{"formula": "NiO4Ta", "sg": "I4_1md, no. 109", "xc": "DFT-r2SCAN", "bulk modulus B [GPa]": 203}